Computed values

1. surface reaction Rh(CH2CHCH2)3_ads → Rh(CH2CHCH2)2(CH2CHCH)_ads + H_ads on Rh(211) with 7.9 × 10¹⁴ cm⁻² of preadsorbed NH, slab area 1.78 × 10⁻¹⁴ cm² per cell: rev-vdW-DF2 (remark: the layer rearranges into a higher form than its reference, and a lower one may exist; the barrier may be too low, as DFT didn't follow the whole path) C-H separation at the saddle point for the dissociating bond 1.56 Å, ν‡ (magnitude of the imaginary frequency, fixed slab) 728 1/cm, total net Bader charge of the adsorbed species in the TS geometry -0.50 e, ΔE_ZPE‡ for the forward reaction -0.21 eV